Computed values

When IrNiGe2 [P2_1/m] is calculated with GGA-PBEsol, the density of states N(E) averaged over approximately E_F ± 0.2 eV is 0.274 states/eV per atom.